* a single Co adatom at a B step (with a triangular microfacet) of Mg(0001): transition-state theory on RPBE with r²SCAN+rVV10's prefactor (remark: the same calculation in r2SCAN+rVV10 missed its lab check on barriers; the adatom is metastable, as it's lower once it enters or rearranges the surface) rate constant k(25 °C) per path for descent of the step by hopping 290000 s⁻¹, rate constant k(100 °C) per path for descent of the step by hopping 7.3e+06 s⁻¹, rate constant k(250 °C) per path for descent of the step by hopping 2.9e+08 s⁻¹, rate constant k(400 °C) per path for descent of the step by hopping 2.2e+09 s⁻¹
* one adsorbed rhodium atom at a step with a triangular microfacet (B type) on the (111) surface of platinum: transition-state theory on r²SCAN+rVV10 with PBEsol's prefactor (remark: this method missed its lab check on barriers; functionals disagree on its spin; the slab's magnetism may be an artefact) rate constant k(25 °C) per path for descent of the step by hopping 61 s⁻¹, rate constant k(100 °C) per path for descent of the step by hopping 8500 s⁻¹, rate constant k(250 °C) per path for descent of the step by hopping 2.3e+06 s⁻¹, rate constant k(400 °C) per path for descent of the step by hopping 5.3e+07 s⁻¹
* one adsorbed titanium atom at a step with a triangular microfacet (B type) on the (111) surface of palladium: transition-state theory on RPBE with PBEsol's prefactor (remark: the same calculation in r2SCAN+rVV10 missed its lab check on barriers; the adatom is metastable, as it's lower once it enters or rearranges the surface; the slab's magnetism may be an artefact) rate constant k(25 °C) per path for descent of the step by hopping 1.6e-06 s⁻¹, rate constant k(100 °C) per path for descent of the step by hopping 0.0077 s⁻¹, rate constant k(250 °C) per path for descent of the step by hopping 120 s⁻¹, rate constant k(400 °C) per path for descent of the step by hopping 26000 s⁻¹
* lone Mn adatom at a square-microfaceted A step on Rh(111): transition-state theory on r²SCAN+rVV10 with PBEsol's prefactor (remark: this method missed its lab check on barriers; the slab's magnetism may be an artefact) rate constant k(25 °C) per path for descent of the step by hopping 30000 s⁻¹, rate constant k(100 °C) per path for descent of the step by hopping 1.1e+06 s⁻¹, rate constant k(250 °C) per path for descent of the step by hopping 6.7e+07 s⁻¹, rate constant k(400 °C) per path for descent of the step by hopping 6.6e+08 s⁻¹
* Re/Re(0001), single adatom at a B-type step: transition-state theory on RPBE with r²SCAN+rVV10's prefactor (remark: the same calculation in r2SCAN+rVV10 missed its lab check on barriers) rate constant k(25 °C) per path for descent of the step by hopping 4.5e-09 s⁻¹, rate constant k(100 °C) per path for descent of the step by hopping 7e-05 s⁻¹, rate constant k(250 °C) per path for descent of the step by hopping 4.2 s⁻¹, rate constant k(400 °C) per path for descent of the step by hopping 1800 s⁻¹
* single Zr adatom at a close-packed step on vicinal W(110): transition-state theory on RPBE with r²SCAN+rVV10's prefactor (remark: the same calculation in r2SCAN+rVV10 missed its lab check on barriers) rate constant k(25 °C) per path for descent of the step by hopping 1.1e-15 s⁻¹, rate constant k(100 °C) per path for descent of the step by hopping 3.5e-10 s⁻¹, rate constant k(250 °C) per path for descent of the step by hopping 0.00069 s⁻¹, rate constant k(400 °C) per path for descent of the step by hopping 2.1 s⁻¹
* lone Pt adatom at a square-microfaceted A step on Ti(0001): transition-state theory on PBEsol (remark: the same calculation in r2SCAN+rVV10 missed its lab check on barriers; the program warned about an electronic state) rate constant k(25 °C) per path for descent of the step by hopping 4.8e-13 s⁻¹, rate constant k(100 °C) per path for descent of the step by hopping 4.1e-08 s⁻¹, rate constant k(250 °C) per path for descent of the step by hopping 0.018 s⁻¹, rate constant k(400 °C) per path for descent of the step by hopping 23 s⁻¹
* lone Hf adatom at a square-microfaceted A step on Ag(111): transition-state theory on RPBE with r²SCAN+rVV10's prefactor (remark: the same calculation in r2SCAN+rVV10 missed its lab check on barriers; the adatom is metastable, as it's lower once it enters or rearranges the surface) rate constant k(25 °C) per path for descent of the step by hopping 0.077 s⁻¹, rate constant k(100 °C) per path for descent of the step by hopping 38 s⁻¹, rate constant k(250 °C) per path for descent of the step by hopping 45000 s⁻¹, rate constant k(400 °C) per path for descent of the step by hopping 2.2e+06 s⁻¹
* lone Ag adatom at a square-microfaceted A step on Au(111): transition-state theory on PBEsol with r²SCAN+rVV10's prefactor (remark: the same calculation in r2SCAN+rVV10 missed its lab check on barriers) rate constant k(25 °C) per path for descent of the step by hopping 2.6e+06 s⁻¹, rate constant k(100 °C) per path for descent of the step by hopping 3.8e+07 s⁻¹, rate constant k(250 °C) per path for descent of the step by hopping 7.9e+08 s⁻¹, rate constant k(400 °C) per path for descent of the step by hopping 4.2e+09 s⁻¹
* single Pt adatom at a close-packed step on vicinal Nb(110): transition-state theory on r²SCAN+rVV10 with PBEsol's prefactor (remark: this method missed its lab check on barriers; the program warned about an electronic state; the slab's magnetism may be an artefact) rate constant k(25 °C) per path for descent of the step by hopping 4.8e-07 s⁻¹, rate constant k(100 °C) per path for descent of the step by hopping 0.0024 s⁻¹, rate constant k(250 °C) per path for descent of the step by hopping 39 s⁻¹, rate constant k(400 °C) per path for descent of the step by hopping 8400 s⁻¹
* lone Pd adatom at a square-microfaceted A step on Ir(111): transition-state theory on RPBE with r²SCAN+rVV10's prefactor (remark: the same calculation in r2SCAN+rVV10 missed its lab check on barriers) rate constant k(25 °C) per path for descent of the step by hopping 780000 s⁻¹, rate constant k(100 °C) per path for descent of the step by hopping 1.5e+07 s⁻¹, rate constant k(250 °C) per path for descent of the step by hopping 4.4e+08 s⁻¹, rate constant k(400 °C) per path for descent of the step by hopping 2.8e+09 s⁻¹
* single Ir adatom at a close-packed step on vicinal Ni(100): transition-state theory on RPBE (remark: the same calculation in r2SCAN+rVV10 missed its lab check on barriers; the adatom is metastable, as it's lower once it enters or rearranges the surface) rate constant k(25 °C) per path for descent of the step by hopping 1.5e-13 s⁻¹, rate constant k(100 °C) per path for descent of the step by hopping 1.8e-08 s⁻¹, rate constant k(250 °C) per path for descent of the step by hopping 0.011 s⁻¹, rate constant k(400 °C) per path for descent of the step by hopping 17 s⁻¹
* one adsorbed nickel atom at a step with a triangular microfacet (B type) on the (0001) surface of ruthenium: transition-state theory on RPBE with PBEsol's prefactor (remark: the same calculation in r2SCAN+rVV10 missed its lab check on barriers) rate constant k(25 °C) per path for descent of the step by hopping 31000 s⁻¹, rate constant k(100 °C) per path for descent of the step by hopping 1.2e+06 s⁻¹, rate constant k(250 °C) per path for descent of the step by hopping 7.4e+07 s⁻¹, rate constant k(400 °C) per path for descent of the step by hopping 7.4e+08 s⁻¹
* lone Al adatom at a square-microfaceted A step on Os(0001): transition-state theory on PBEsol with r²SCAN+rVV10's prefactor (remark: the same calculation in r2SCAN+rVV10 missed its lab check on barriers) rate constant k(25 °C) per path for descent of the step by hopping 6.9e+09 s⁻¹, rate constant k(100 °C) per path for descent of the step by hopping 2.5e+10 s⁻¹, rate constant k(250 °C) per path for descent of the step by hopping 1.1e+11 s⁻¹
* one adsorbed tin atom at a step with a triangular microfacet (B type) on the (0001) surface of zinc: transition-state theory on PBEsol with r²SCAN+rVV10's prefactor (remark: the same calculation in r2SCAN+rVV10 missed its lab check on barriers) rate constant k(25 °C) per path for descent of the step by hopping 0.24 s⁻¹, rate constant k(100 °C) per path for descent of the step by hopping 98 s⁻¹, rate constant k(250 °C) per path for descent of the step by hopping 94000 s⁻¹, rate constant k(400 °C) per path for descent of the step by hopping 4.2e+06 s⁻¹
* a single Sn adatom at a B step (with a triangular microfacet) of Hf(0001): transition-state theory on RPBE with PBEsol's prefactor (remark: the same calculation in r2SCAN+rVV10 missed its lab check on barriers; the program warned about an electronic state) rate constant k(25 °C) per path for descent of the step by hopping 0.0019 s⁻¹, rate constant k(100 °C) per path for descent of the step by hopping 1.8 s⁻¹, rate constant k(250 °C) per path for descent of the step by hopping 4300 s⁻¹, rate constant k(400 °C) per path for descent of the step by hopping 330000 s⁻¹